DFT results

Task: estimate the MACE-MPA-0 (machine-learned potential) result for eta-Ti3N2 (#166) (at 5 GPa).
Answer: cell volume per atom 11.0 A^3/atom